r2SCAN gives Sc2HfRh9 [P4/mmm] a magnitude of CQ(Hf) of 54.4 MHz and a maximum hafnium nuclear quadrupole resonance (NQR) frequency of 11.7 MHz. r2SCAN+U+rVV10 predicts that SrPbMnCl6 [No. 163] has a magnitude of CQ(Cl) of 14.8 MHz and a maximum chlorine nuclear quadrupole resonance (NQR) frequency of 8.08 MHz.